Computed values

Formula  Symmetry  System  Functional  Remark  Surface energy σ [J m⁻²]
Ba$_{6}$IrO$_{2}$  C2/m  (0 1 0) surface, 4.4 Å thin film  DFT-r2SCAN  -  0.34
GaAl$_{3}$N$_{3}$As  P3m1  (11$\bar{2}$0) surface, 8.2 Å thin film  DFT-PBEsol  -  0.75
Rb2Cd2SSe2  C2/m  (110) surface, 4.1 Å film  DFT-r2SCAN  -  0.30
Ga$_{5}$PAs$_{2}$Sb$_{2}$  I$\bar{4}$m2  (1 0 0) surface, 4.1 Å thin film  optB88-vdW  doubtful: it includes the strain energy of another functional's geometry  0.53